DFT-r2SCAN run on dicalcium silicate (Ca2SiO4) [No. 148] finished: shear modulus = 19 GPa, Young's modulus = 53 GPa [lab value: Ca2SiO4 (phase not stated): Young's modulus = 140 GPa]
r2SCAN+rVV10 run on YIn3Se6 [No. 146] finished: density = 5.71 g/cm³, energy above competing phases = 54 meV/atom, cohesive energy = 3.84 eV/atom